formula; functional; shortest interatomic distance across the interface [Å]; potential step due to the interface dipole [eV]
Ti₃Al(10-10) (P6₃/mmc) on top of BeSiN₂(100) (Pna2₁); r2SCAN+rVV10; 2.27; 0.0378
Pt(100) (Fm-3m) on top of CeO₂(111) (Fm-3m); r2SCAN+rVV10; 2.08; 1.30
CsPbBr₃(100) (Pm-3m) on top of ZnCr₂O₄(100) (Fd-3m); r2SCAN+rVV10; 2.26; -1.17
Ag(110) (Fm-3m) on top of Ca₂SiO₄(100) (Pnma); r2SCAN+rVV10; 2.33; 1.81